Computed values

N at the coincidence boundary between W (001) and TiN (001), ground-state solute site, one solute per 0.80 nm² of interface, lattice-matched at 8:9 surface cells with a 45° twist, TiN strained by -0.2% and -0.2% by r²SCAN (remark: an idealized interface, with no sites tried inside the TiN) → shortest N-W distance from the solute 1.94 Å, shortest N-Ti distance from the solute 2.21 Å, Bader charge of the N solute -1.57 e, Voronoi volume of the N solute 11.0 Å³